Simulation summary

Crystal	Space group	Theory	Remark	Heat of formation [eV atom⁻¹]
Mg$_{4}$SiGeO$_{8}$	F$\bar{4}$3m	MS1	-	-2.68
Ni$_{6}$Ga$_{4}$AlTl	I4/mmm	HSE06	-	-0.34
Zr$_{4}$NiCu	I422	WC	doubtful: it includes the strain energy of another functional's geometry	-0.24
Bi4Se4IBr2Cl	Cm	HSE06+D3(BJ)	-	-0.66